First-principles data

Compound	Space group	Case	Functional	Result
monoclinic ZnSb2F8	C2/m	-	DFT-r2SCAN	net magnetization 0.00 μB/atom
columbite-type Nb2CaO6	-	-	DFT-HSE06	calculated minimum direct energy gap 5.42 eV
cubic AlCoMn2	F-43m	-	DFT-r2SCAN	surface energy for the energetically favored orientation and termination 1.86 J/m2; work function ϕ of the energetically favoured termination of the easiest-to-form crystal face 4.58 eV
hexagonal SnAgCu2 (11-21)	P63/mmc	-	DFT-r2SCAN	WF 4.49 eV
YCoSn	Pnma	no spin	DFT-r2SCAN	density 7.35 g/cm^3; atomisation energy per atom 4.46 eV atom⁻¹; N(E_F) 0.623 per eV per atom
monoclinic Zn2CdTe2Se	Cc	-	HSE06+D3	net magnetization 0.00 μB/atom
CaBi2Ta2O9	Cmc21	-	DFT-HSE06	calculated minimum direct energy gap 4.30 eV
orthorhombic ZnZr2N (150)	Cmcm	-	DFT-r2SCAN	hydrogen adsorption energy calculated with the r²SCAN functional -0.824 eV
Cu2ZnGeTe3S	Cm	neutral S vacancy	r²SCAN+rVV10	net moment change per monovacancy (ΔM_vac) 0.00 μ_B
β-USi2	P6/mmm	-	DFT-r2SCAN	calculated band gap 0.00 eV
trigonal Ga3Ca2Ge	P3m1	-	r²SCAN+rVV10	density 4.48 g/cm^3; signed distance to the hull of all other phases (positive above) 19 meV per atom; atomisation energy per atom 3.53 eV atom⁻¹; N(E_F) 0.24 per eV per atom
Sc4C2As	R-3m	-	DFT-r2SCAN	bulk modulus 87 GPa